{"formula": "orthorhombic V2MoSi(110) surface", "sg": "Ama2, no. 40", "case": "7.7 Å film", "xc": "hybrid DFT (HSE06)", "work function [eV]": 4.14}
{"formula": "rhombohedral HfPd3(0001) surface", "sg": "R-3m, no. 166", "case": "4.6 Å film", "xc": "DFT (LDA)", "work function [eV]": 5.12}
{"formula": "Pd3Ag4", "sg": "Immm", "case": "(100) surface, 4.2 Å film", "xc": "HSEsol", "remark": "doubtful", "work function [eV]": 4.48}
{"formula": "Ta2Rh2In", "case": "(001) film, about 8 Å thick (on the ordered crystal's own axes), with Nb for the outermost Ta", "xc": "MS-PBEl", "work function [eV]": 4.24}
{"formula": "orthorhombic Ni2GaGe2(100) surface", "sg": "Pmmn, no. 59", "case": "8.0 Å film", "xc": "DFT (r2SCAN)", "work function [eV]": 4.69}
{"formula": "CaCo2B2N", "sg": "I4/mmm", "case": "(100) surface, 6.9 Å film", "xc": "HSE12s", "remark": "doubtful: this k-mesh is coarse for a metal", "work function [eV]": 3.78}
{"formula": "Cr4Al", "case": "(110) thin film, about 9 Å thick ({310} on the underlying cubic axes), with Mn for the outermost Cr", "xc": "SOGGA", "remark": "doubtful", "work function [eV]": 4.39}
{"formula": "orthorhombic Ba2PdO3(001) surface", "sg": "Immm, no. 71", "case": "6.6 Å film", "xc": "DFT-PBEsol", "work function [eV]": 2.33}
{"formula": "AuBi", "case": "(110) film, about 10 Å thick, with Cu for the outermost Au", "xc": "DFT-PBEsol", "work function [eV]": 4.26}
{"formula": "tetragonal Fe4PtPd2Ni3(110) surface", "sg": "P4mm, no. 99", "case": "3.7 Å film", "xc": "DFT (r2SCAN)", "work function [eV]": 4.70}
{"formula": "YIrGe", "sg": "Pnma", "case": "(110) surface, 5.4 Å film", "xc": "optB88-vdW", "work function [eV]": 3.39}
{"formula": "tetragonal SrRhCoSi2(100) surface", "sg": "I-4m2, no. 119", "case": "4.0 Å film", "xc": "DFT (LDA)", "work function [eV]": 4.01}